DFT results

r²SCAN predicts that the (111) surface of AgBiFe2O6(O2) (P1) (ending in O over O and FeO, from the bulk band edges) has an electron affinity of 5.5 eV.
r²SCAN with HSE06 band edges gives a potassium atom occupying a barium lattice site in BaGe₂O₅ (Cmce, No. 64) (in the growth regime where the defect forms most readily) (remark: further charges may be stable) a formation energy with Fermi level at valence band top (charge 0) of 1.37 eV and a formation energy with Fermi level at valence band top (charge -1) of 2.50 eV.
r²SCAN+rVV10 predicts that the (010) facet of Ba₂MgBiSb (barium magnesium bismuth antimonide) (Cmc2₁, No. 36) (Ba-terminated, with Bi beneath) has an outer atoms move out from slab middle (Ba) of -0.28 Å.
r²SCAN+rVV10 gives rhombohedral SbI₃(101̄4) (terminated by I (out of SbI₂), with a half layer of I, SbI (out of SbI₂) and SbI₂ beneath, from the bulk band edges) an ionization energy of 6.2 eV.
HSE gives Si on S's site in zinc-blende ZnS (F-43m) a transition level above valence band (-1/-2) of 2.68 eV and a transition level below conduction band (-1/-2) of 0.70 eV.
r²SCAN gives Ba₃(AsO₄)₂ (R3̄m, No. 166) a nearest neighbours (As–O) of 1.69 Å and a nearest neighbours (Ba–O) of 2.59 Å.
HSE gives Ni on Zn's site in BaZn2Si2O7 (Cmcm) a transition level above valence band (+1/0) of 1.00 eV, a transition level below conduction band (+1/0) of 4.27 eV, a transition level above valence band (0/-1) of 4.81 eV and a transition level below conduction band (0/-1) of 0.46 eV.
r²SCAN gives the (001) facet of ZrF₄ (zirconium fluoride) (P2₁/c, No. 14) (F-terminated, with F and Zr beneath) a surface energy of 0.5 J/m2.
HSE predicts that C on P's site next to C on P's site in zinc-blende InP (F-43m) has a binding energy (positive if they attract) (C_P(-1) + C_P(-1) + 4 h⁺ → C_P–C_P(+2)) of 2.85 eV and a binding energy (positive if they attract) (C_P(-1) + C_P(-1) → C_P–C_P(-2)) of -0.38 eV.
r²SCAN gives the (0001) facet of Y₂Rh₃Ge (yttrium rhodium germanide) (R3̄m, No. 166) (Ge-terminated, with Y beneath) a work function of 3.5 eV.
r²SCAN predicts that the (001) surface of CsLiBaP2O7 (P21/c) (ending in Cs over O) has a filled surface states above valence top of 0.12 eV and a tensile surface stress averaged over directions of 0.2 N/m.
HSE predicts that Si on Al's site in Al4Sb3As (P-43m) has a transition level above valence band (+1/0) of 1.42 eV and a transition level below conduction band (+1/0) of 0.02 eV.
r²SCAN+U predicts that mullite-type LaMn₂O₅(010) (terminated by 2 O, with La beneath) has a filled surface states above valence top of 0.72 eV, an empty surface states below conduction bottom of 0.68 eV and a tensile surface stress averaged over directions of 1.1 N/m.
r²SCAN gives the (100) facet of YWN₃ (yttrium tungsten nitride) (Ama2, No. 40) (YWN₃-terminated, with YWN₃ beneath) an outer atoms move out from slab middle (Y) of -0.14 Å and an outer atoms move out from slab middle (W) of -0.16 Å.
r²SCAN predicts that the (021) surface of Hf5B6 (Cmmm) (ending in half a plane of Hf over Hf, Hf and B) has a work function of 3.4 eV.
r²SCAN+rVV10 predicts that AgAu2GeS4 (I222) has an energy of formation of -0.1 eV/atom.